Simulation summary

conversion of adsorbed CCHCH2O and adsorbed oxygen into adsorbed CCHCHO and adsorbed OH on Co(0001) by optB88-vdW//rev-vdW-DF2 (remark: the same calculation in rev-vdW-DF2 missed its lab check) → barrier height from the separately adsorbed reactants 1.15 eV
gaseous MoH(OSi(OH)(OSiH3)2)Cp2 by ωB97X-D3(BJ) → dipole moment 4.56 D
α-cristobalite SiO2(101) with 4.9 single silanols per nm², Mo atom (in C8H18MoN2; bonded to 2 N, and to O of the surface) of the adsorbed product of the step O-Mo(NtBu)2(NMe2)* + H → O-Mo(NtBu)2* + HNMe2 (earlier: Mo(NtBu)2(NMe2)2 binds at O-H and loses NMe2 as HNMe2), coverage 0.61 per nm² by r2SCAN ΔSCF on r2SCAN+rVV10 geometries (remark: not checked against measurements; the product may have lower forms; about the mean of a spin-split line; less sure for a transition metal in a compound) → core-level Mo 3d5/2 binding-energy shift (relative to Mo bonded to 4 N in gaseous Mo(NtBu)2(NMe2)2) 0.54 eV, initial-state part of the Mo 3d5/2 shift (relative to Mo bonded to 4 N in gaseous Mo(NtBu)2(NMe2)2) 0.89 eV, final-state (screening) part of the Mo 3d5/2 shift (relative to Mo bonded to 4 N in gaseous Mo(NtBu)2(NMe2)2) -0.35 eV
amorphous In-Ga-Zn oxide (In:Ga:Zn = 1:1:2), In atom (neighbours O at 2.06, 2.07, 2.10, 2.30 and 2.34 Å; nearest metal Ga at 3.08 Å; 5.64 Å from the defect) at an O vacancy (charge +1; the missing O was bonded to 1 In and 2 Zn; nearest metals Zn at 2.0 Å, Zn at 2.3 Å, In at 2.3 Å, Ga at 3.3 Å and Ga at 3.5 Å) by LAK on r2SCAN geometries (remark: not checked against measurements; a learned potential made the glass; it may ionize in a larger cell; the isotropic part lacks core polarization; this form is never the stable one in HSE06) → ¹¹⁵In isotropic hyperfine coupling constant 117 MHz, principal ¹¹⁵In hyperfine coupling constant of least magnitude 116 MHz, ¹¹⁵In A-tensor principal value (middle by absolute value) 117 MHz, ¹¹⁵In HFCC (largest-magnitude principal component) 118 MHz
amorphous In-Ga oxide (In:Ga = 2:1), O atom (bonded to 3 Ga; to 1 In and 2 Ga without the defect; 3.23 Å from the defect) at interstitial H (charge +1; as a hydroxyl; nearest metals Ga at 2.3 Å, Ga at 2.5 Å, In at 2.7 Å, In at 3.1 Å and In at 3.3 Å) by r²SCAN (remark: such values missed their lab check; a learned potential made the glass; includes a lasting rearrangement of the glass) → ¹⁷O quadrupolar coupling constant C_Q 5.49 MHz, η_Q 0.34
N on O's site in amorphous InGaZnO4 (cooled at 3 K/ps), at an O site originally bonded to Ga at 1.84 Å, Ga at 1.86 Å, In at 2.20 Å by r²SCAN (remark: a learned potential made the glass; not checked against measurements, and a related check on crystals missed; one site in one model) → reaction energy for filling the oxygen vacancy with ½N2 (charge state 0 → -1, Fermi level at the CBM, negative if favorable) -0.80 eV, reaction energy for filling the oxygen vacancy with ½N2 (charge state +2 → -1, Fermi level at the CBM, negative if favorable) -2.03 eV
otherwise H-terminated Si(001)-2×1, band of the antisymmetric Ge-H stretch of GeH3 bonded to Ge (mixed with the antisymmetric Ge-H stretch of GeH3 bonded to Si; 2 modes per cell) at the reacting site after the step Ge2H6(g) → GeH3* + GeH3* (at neighbouring atoms of two dimers in one row (bare Si and bare Ge)), 2.4 nm² supercell by GGA-PBEsol (remark: not checked against measurements; the product may have lower forms) → integrated IR absorption intensity per cell, polarised along the surface normal 17 km/mol
H2O adsorbed on the Ru(10-15) surface with 1.8 preadsorbed acetylacetonate ligands per nm², 1.69 nm² cell, acac: acetylacetonate by RPBE//rev-vdW-DF2 (remark: the same calculation in rev-vdW-DF2 missed its lab check on clean surfaces) → E_ads (negative if bound) -0.55 eV
antipolar Pbca ZrO2 co-doped with 12.5% Gd and 6.25% Si on the cation sublattice and charge-compensated by 3.12% vacancies on the O sublattice, 0 GPa, Zr26Gd4Si2O62 quasirandom supercell, single configuration by r2SCAN+rVV10 → mean q_B(Gd) 2.22 e, mean q_B(Zr) 2.68 e, mean q_B(Si) 3.30 e, mean q_B(O) -1.37 e
parallel bilayer GaS sliding from the AbbA BccB to the AbbA CaaC configuration, anion positions in capital letters, lowest atomic plane first by r2SCAN+rVV10 (remark: this method missed its lab check) → shear domain wall width (Frenkel-Kontorova model) 4.55 nm
NiSi (Pnma), suspended (001)-oriented film, 0.84 nm in thickness,, 12 atomic layers thick, terminated on each side by Si 0.59 Å above the next Ni plane before relaxation, ordered top-side H adsorption at 5.9×10¹⁴ atoms/cm², [100] transport at 300 K by r²SCAN (remark: not checked against measurements) → ballistic conductance per unit width at E − E_F = -0.2 eV 3.92 G₀/nm, ballistic conductance per unit width at E − E_F = -0.1 eV 4.53 G₀/nm, ballistic conductance per unit width at E − E_F = +0.1 eV 3.38 G₀/nm, ballistic conductance per unit width at E − E_F = +0.2 eV 3.19 G₀/nm
an O vacancy holding one H in amorphous In-Ga-Zn oxide (In:Ga:Zn = 10:1:1), mean over sites by HSE06 (relaxed in HSE06) + transition-state theory with r2SCAN prefactors (remark: a learned potential made the glass; not checked against measurements; in r2SCAN it would probably ionise first at some sites) → log10 hopping rate [s⁻¹], metal-bound H to OH, lowest-E_a hop, charge state +1, 100 °C -0.7, log10 hopping rate [s⁻¹], metal-bound H to OH, lowest-E_a hop, charge state +1, 250 °C 3.2, log10 hopping rate [s⁻¹], metal-bound H to OH, lowest-E_a hop, charge state +1, 400 °C 5.5
a free-standing (010) film of 6 cation layers cut from monoclinic (P21/c) HfO2, with 1 × (O replaced by 2 Cl) on each face per 26 Å² cell by r2SCAN+rVV10 (remark: not checked against measurements) → average surface M–O_3c bond length 2.06 angstrom, mean Bader charge of 3-coordinate oxygen at the surface -1.31 e, average surface M–O_4c bond length 2.21 angstrom, mean Bader charge of 4-coordinate oxygen at the surface -1.35 e
a single Cu adatom on Ta(110) under 1.5% of biaxial tension by RPBE (remark: not checked against measurements) → hopping barrier along the easiest diffusion direction 0.292 eV
β-Si3N4(0001) with 6.0 OH and 6.0 NH per nm², tris(acetylacetonato)ruthenium adsorbed, 1.50 nm² cell by r2SCAN+rVV10 (remark: a lower, reacted state exists; the slab has a lower form) → μ_cell(after adsorption) − μ_cell(before adsorption), positive for the positive end outward 1.04 e Å, zero-point correction to the adsorption energy, ΔE_ZPE 0.03 eV, adsorption entropy ΔS_ads at 250 °C and 1 bar, harmonic approximation -230 J/(mol K)
amorphous Ga-Zn oxide (Ga:Zn = 1:1), Zn atom (neighbours O at 1.96, 2.04 and 2.35 Å; H at 1.60 Å; nearest metal Ga at 2.64 Å; 1.6 Å from the defect) at an O vacancy holding one H (charge -1; as H on metal; the missing O was bonded to 1 Ga and 3 Zn; nearest metals Ga at 1.5 Å, Zn at 1.7 Å, Zn at 1.8 Å, Zn at 2.0 Å and Ga at 3.3 Å) by r²SCAN (remark: such values missed their lab check; a learned potential made the glass; metals trap two of the electrons, and in HSE06 such forms are almost never as stable as charge +1) → ⁶⁷Zn quadrupolar coupling constant C_Q -27.3 MHz, η_Q 0.71
SnO2:As (P42/mnm, 6.25% of the Sn sublattice, [As] = 1.7×10²¹ cm⁻³), periodic neutral impurities, r2SCAN lattice of the undoped host, spin-orbit coupling neglected by HSE06 on r2SCAN geometries (remark: not checked against measurements) → Fermi level position above the CBM (pristine host, same electron density, compensating jellium) 1.672 eV
gaseous LuO, name: lutetium monoxide by binary-encounter-Bethe (BEB) theory on Hartree-Fock orbitals with an ωB97M-V threshold (remark: not checked against measurements; Hartree-Fock's electronic state may differ from DFT's) → total electron-impact ionization cross section at 8 eV 0.323 Å², total electron-impact ionization cross section at 10 eV 0.813 Å², total electron-impact ionization cross section at 12 eV 1.51 Å², total electron-impact ionization cross section at 15 eV 2.59 Å², total electron-impact ionization cross section at 20 eV 3.85 Å², total electron-impact ionization cross section at 30 eV 5.23 Å²
reaction cyclo[C(CH3)CHC(CH3)OSiO]* → SiOC(CH3)(CHC(CH3)(O))* on Rh(111) by rev-vdW-DF2 (remark: not checked against measurements) → reaction energy E_rxn, non-interacting separate adsorbates 0.14 eV
Ni3Sn4 (C2/m), r2SCAN-relaxed structure, b < c < a by LAK → resistivity times electron mean free path (same λ for all states, from the directional mean of the conductivity) 14.5 ×10⁻¹⁶ Ω m²
LiCa2Si3 (Pnnm), after r2SCAN structural relaxation, unit cell with c < a < b by r2SCAN + Boltzmann transport with a constant mean free path (remark: this method missed its lab check; so anisotropic that a polycrystal's value can lie far from the mean; numerically unsure, as it hardly conducts in one direction) → ordinary R_H at 295 K (H ∥ a, low-field limit, negative if electron-like) 0.931 ×10⁻¹⁰ m³/C, ordinary R_H at 295 K (H ∥ b, low-field limit, negative if electron-like) 13.1 ×10⁻¹⁰ m³/C, initial slope dρ_H/dB of the ordinary Hall resistivity at 295 K for B ∥ c (negative if electron-like) 17.0 ×10⁻¹⁰ m³/C, directional mean of the ordinary Hall coefficient for ω_cτ ≪ 1 at 295 K (R_H < 0 for electrons) 10.3 ×10⁻¹⁰ m³/C
Si–N bond-breaking reaction between H3PO4 and Si(NH2)3-NH2 (silicon nitride in the cluster approximation) under aqueous conditions, 1 M etchant plus 3 more explicit water molecules, associative channel, second alternative to the lowest channel identified by ωB97M-V/C-PCM//B3LYP-D4 (remark: this method missed its lab check; ωB97M-V's Si-N barriers are far below those from measured etch rates) → effective activation Gibbs energy at 25 °C (maximum rise above the lowest preceding minimum, reactants included) 42.1 kJ mol⁻¹
isolated system of one neutral nitrogen atom and one neutral ruthenium atom, zero of energy at infinitely separated atoms, lowest electronic state obtained by scalar-relativistic CCSD(T) (remark: not checked against measurements) → interatomic potential at 1 Å 27.46 eV, interatomic potential at 1.1 Å 12.30 eV, interatomic potential at 1.2 Å 3.664 eV, interatomic potential at 1.3 Å -1.160 eV, interatomic potential at 1.4 Å -3.649 eV
CHNH2* → CNH2* + H* on the Si-terminated NbSi2(10-12) surface by rev-vdW-DF2 → d(C–H) at the transition state for the bond being cleaved 1.55 angstrom, magnitude of the TS imaginary frequency with the slab atoms held fixed 1021 cm^-1, Bader charge on the adsorbate in the transition state (net) -1.32 e, zero-point energy correction to the forward activation energy -0.14 eV
atomic H adsorbed on chlorinated α-Al2O3(0001), with 5.1 terminal Cl and 5.1 bridging OH per nm², coverage of 0.73 nm⁻² by ωB97M-V//r2SCAN+rVV10 (remark: not checked against measurements) → adsorption energy E_ads (negative = exothermic) 0.08 eV, adsorption energy relative to ½ H2 2.43 eV
adatom of N on the S face of free-standing Janus 2H-MoSSe monolayer by rev-vdW-DF2 (remark: the same atoms are lower as another defect; not checked against measurements) → neutral defect formation energy referenced to N2 gas 3.47 eV
V_O with added H near the a-HfO2/a-SiO2 interface, a-HfO2 side of interface 1, d = 1.2 Å by TASK (remark: one site in one model; a metastable level in HSE06; the glass itself may hold the carrier; includes a wider rearrangement of the stack; its rebonding leaves an atom further out short of a bond; its depth differs with its charge; the same calculation in HSE06 missed its lab check) → 0/-1 trap level above the valence band edge of amorphous HfO2 4.42 eV
sinoite (Si2N2O), Zn atom occupying a Si lattice site (ZnSi), M_tot = 1 μ_B at q = -1, M_tot = 0 μ_B at q = -2 by r²SCAN (remark: from an extrapolated curve; such barriers missed their lab check, and real ones can be far lower) → classical h⁺ capture barrier (CCD curve crossing, q_initial = -2) 0.57 eV
antimony-doped In2O3 (Ia-3) containing 9.5×10²⁰ cm⁻³ of substitutional Sb_In (3.12% of that sublattice), neutral dopants periodically arranged on sites of symmetry -3 with 6-fold oxygen coordination, undoped lattice constants from r2SCAN, SOC omitted by HSE06 on r2SCAN geometries (remark: not checked against measurements) → calculated E_g (undoped host) 2.587 eV
reaction GeOI2(g) + e⁻ → GeOI⁻(g) + I(g) by PBE0-D3(BJ)//ωB97X-D3(BJ) (remark: not checked against measurements) → 0 K thermochemical limit for the reaction -1.33 eV
NiAs-type IrSn (P63/mmc), (11-20) single crystal, in-plane transport perpendicular to [0001], fully diffuse surface scattering (p = 0) by r2SCAN + a Boltzmann size-effect model (remark: not checked against measurements; its bulk resistivity comes from a calculation that missed its lab check) → 295 K resistivity of a square nanowire, 5 nm × 5 nm cross-section 26.9 μΩ cm, 295 K resistivity of a square nanowire, 10 nm × 10 nm cross-section 17.2 μΩ cm, 295 K resistivity of a square nanowire, 20 nm × 20 nm cross-section 12.4 μΩ cm
V_O with added F near the a-Al2O3/a-InGaZn4O7 interface, a-Al2O3 side of interface 1, d = 0.1 Å by HSE (remark: one site in one model; a nearby site is lower; a lower state of another sort isn't counted; a lower structure may be missing; not checked against measurements) → reaction energy for defect passivation using F2 molecules as source or sink of atoms, Fermi level at the middle of the amorphous InGaZn4O7 band gap (exothermic negative) -3.70 eV, energy change on passivation from HF, evolving 1/2 H2, with the Fermi level at midgap of amorphous InGaZn4O7 (exothermic < 0) -0.80 eV